Task: estimate the r²SCAN+rVV10//rev-vdW-DF2 result for surface reaction Al(CH3)3* → Al(CH3)2* + CH3* over Al-terminated D0_23-ZrAl3(110) (remark: the same calculation in rev-vdW-DF2 missed its lab check; it probably has a faster way to split; further bonds break past the saddle; the top lies below the separated reactants or products).
Answer: activation energy from the adsorbed reactant 0.04 eV and saddle-point energy with respect to the gaseous reactant -1.40 eV

Q: What does G0W0@ωB97X-D3(BJ)//ωB97X-D3(BJ) give for gaseous GeCl(NH2)2 (name: diamidochlorogermanium) (remark: not checked against measurements)?
A: The electron binding energy of occupied level 7, numbered downward from the highest with degenerate levels taken together is 12.2 eV, the electron binding energy of occupied level 8, numbered downward from the highest with degenerate levels taken together is 13.2 eV, the electron binding energy of occupied level 9, numbered downward from the highest with degenerate levels taken together is 13.6 eV, the electron binding energy of occupied level 10, numbered downward from the highest with degenerate levels taken together is 13.7 eV, the electron binding energy of occupied level 11, numbered downward from the highest with degenerate levels taken together is 14.1 eV and the electron binding energy of occupied level 12, numbered downward from the highest with degenerate levels taken together is 16.8 eV.

Q: What does PBEsol give for the band of the rock of CH3 bonded to N (the 3rd highest in wavenumber of 3 such; 3 modes per cell) at the reacting site after the step O-Mo(NMe2)3* → O-MoH(NMe2)2* + MeN=CH2 (earlier: Mo(NMe2)4 binds at O-H and loses NMe2 as HNMe2) on α-cristobalite SiO2(101) with 4.9 single silanols per nm² (1.6 nm² cell) (remark: not checked against measurements; the product may have lower forms)?
A: The IR band intensity per simulation cell (electric field along the surface normal) is 19 km/mol.

Task: estimate the RPBE on rescaled r²SCAN geometries result for an excess sulfur atom in a-Ti35Al15N50 (in one cell, at the highest saddle of the easiest endless path, with nearby atoms Al 2.25, Al 2.33, Ti 2.34, Ti 2.58, Ti 2.79 Å away, without zero-point energy) (remark: not checked against measurements; one hop may have a higher saddle; for H in metallic glasses such barriers are mostly above the measured ones; a learned potential made the glass).
Answer: activation energy for permeation per atom relative to triplet S2 gas 1.16 eV

Q: What does DD-r²SCAN give for the V_C–H_i center in cubic diamond (carbon) (spin state with total moment 1 μB for defect charge 0 and 2 μB for defect charge -1) (remark: may be a broken-symmetry spin state; such values missed their lab check)?
A: The emission linewidth at 0 K for electron capture by the 0 charge state is 0.23 eV and the PL FWHM (0 K, hole capture, initial charge -1) is 0.25 eV.

Q: What does LAK on r²SCAN geometries give for an O atom (bonded to 1 Ga and 2 Zn; to 1 Ga and 3 Zn without the defect; 3.36 Å from the defect) at an O vacancy holding one H (charge -1; as H on metal; the missing O was bonded to 1 In and 3 Zn; nearest metals Zn at 1.7 Å, Zn at 1.9 Å, Zn at 2.0 Å, In at 2.4 Å and Zn at 3.6 Å) in amorphous In-Ga-Zn oxide (In:Ga:Zn = 1:1:4) (remark: such values missed their lab check; a learned potential made the glass; it may ionize in a larger cell; metals trap two of the electrons, and in HSE06 such forms are almost never as stable as charge +1; includes a lasting rearrangement of the glass)?
A: The ¹⁷O quadrupole coupling constant (C_Q) is 4.21 MHz.

Q: What does optB86b-vdW on r²SCAN geometries give for Si diffusion via vacancies in vanadium nitride (VN) (P-6m2, no. 187) (replacing vanadium, with a vanadium-site vacancy as its partner) (remark: not checked against measurements; a structure wasn't relaxed in its final electronic state; activation energies built on it missed their lab check)?
A: The activation energy for migration within the (001) plane is 2.83 eV, the upper-bound activation energy for migration in three dimensions is 3.29 eV and the highest transition-state energy among the impurity hops, referenced to the ground-state impurity–vacancy complex is 0.85 eV.

Q: What does HSE06-D3(BJ)//r²SCAN+rVV10 give for the reaction Ba(CH3)* + F* + Al(CH3)3(g) → Ba(CH3)2* + AlF(CH3)2(g) at a top Ba atom (originally bonded to 7 F) on BaF2(111) (surface unit cell of 1.48 nm²) (remark: not checked against measurements)?
A: The ΔE_rxn for the ligand-uptake step is 1.00 eV.

Task: estimate the r²SCAN+rVV10 result for an adsorbed palladium cluster of 6 atoms on clean ZrN(100) (prior to any reaction with the substrate) (remark: this method missed its lab check; the flat form isn't level).
Answer: heaped or upright minus flat-lying energy difference -0.04 eV

Q: What does PBEsol ΔSCF on r²SCAN+rVV10 geometries give for a surface Si atom (bonded to 3 Si, and to Ru of the adsorbate; 3.2 Å below the adsorbate-free surface's top heavy atom) beside reacted RuO4 (split into ORu (on Si) and 3 × O (on Si)) on NH2/H-terminated Si(100)-(2×1) (one of each per dimer, all NH2 on the same side of the dimer row) (adsorbate coverage of 0.85 per nm²) (remark: its lab check passed, but had no case like this; other products may be lower)?
A: The Si 2p3/2 BE (vs. E_vac of the adsorbate-free surface, one-point calibration to experiment) is 102.98 eV and the silicon 2p3/2 core-electron binding energy shift (ΔCEBE) from the same level in the substrate is -0.40 eV.

Q: What does rev-vdW-DF2 give for the band of the symmetric C-H stretch of CH3 bonded to C (2 modes per cell) at the reacting site after the step Ru(dmbd)(CO)3 → Ru(dmbd)(CO)2* + CO* (dmbd = 2,3-dimethylbutadiene) on clean (110) surface of molybdenum (1.1 nm² supercell) (remark: such values missed their lab check in r2SCAN+rVV10; the product may have lower forms)?
A: The intensity-weighted centroid of the harmonic frequencies is 2928 cm^-1.

Q: What does PBEsol ΔSCF on r²SCAN+rVV10 geometries give for an O atom (bonded to C, and to Al of the surface) of intact adsorbed acetylacetone (enol) on AlN (0001) face with adsorbed fluorine (F/top-layer Al atomic ratio = 0.75) (adsorbate coverage of 1.00 per nm²) (remark: not checked against measurements; the slab has an unscreened polarization field; a bond of the surface opens)?
A: The shift in oxygen 1s binding energy from that of oxygen bonded to carbon in acetylacetone vapor is 1.29 eV.

Q: What does BEEF-vdW on rev-vdW-DF2 geometries give for an ordered monolayer of the carboxylic acid C13H26O2 (R-COOH → RCOO* + H*, R = dodecyl, H* on a surface anion) on clean RuO2(110) (remark: not checked against measurements; r2SCAN+rVV10's magnetism here may be an artefact; a small difference, which magnifies errors; at one density or more, without spin, though the layer may be magnetic)?
A: The reaction energy per additional molecule as coverage goes from 2.55 to 3.40 nm⁻² (negative if favourable) is -1.6 eV.

Task: estimate the DD-PBE0 result for missing oxygen atom in amorphous In-Ga-Zn oxide with In, Ga and Zn in the atomic ratio 2:1:1 (realization no. 4 of the 171-atom cell) (remark: a learned potential made the glass; not checked against measurements; corrected for the glass's own relaxation).
Answer: E_C − ε(+2/0) with each charge state at its lowest-energy site 0.01 eV

Task: estimate the r2SCAN result for an O atom (neighbours Ga at 1.96 Å (which has 5 O), In at 2.19 Å (6 O), In at 2.19 Å (5 O), In at 2.32 Å (7 O); 3.99 Å from the defect) at an O vacancy with one H 2.6 Å away (charge -1; as H on metal; the missing O was bonded to 3 In and 1 Zn; the metals nearest to the vacant site are Ga at 1.7 Å, In at 1.7 Å, In at 2.5 Å, In at 2.9 Å and Zn at 3.2 Å) in amorphous oxide with a metal composition of In:Ga:Zn = 4:1:1 (remark: not checked against measurements; a learned potential made the glass; metals trap two of the electrons, and in HSE06 such forms are almost never as stable as charge +1; without the cell's charged background, about 0.2 eV higher per unit of positive charge; with the core hole its sign may differ).
Answer: initial-state O 1s core-level binding energy shift relative to the O average in the defect-free film -0.42 eV and ΔE_B(O 1s, initial state) with respect to the same site in the defect-free cell -0.53 eV

Task: estimate the RPBE on r²SCAN+rVV10 geometries result for a NiAl(001)/PbZr0.5Ti0.5O3(001)/NiAl(001) capacitor (P4mm film, Ni-terminated electrodes) under short-circuit boundary conditions (16 cation planes thick, ending in (Zr,Ti)O2 below and PbO above, ordered alloy, CsCl-type NiAl strained to fit the film, abrupt single-domain model, at the bottom electrode) (remark: the same calculation in r2SCAN+rVV10 missed its lab check; carriers spilled into the film in r2SCAN+rVV10, so barriers and fields reflect a pinned band edge, not the interface; includes any change in the interface's bonding).
Answer: Δφ_Bn on switching P from pointing toward the electrode to pointing away from it 1.40 eV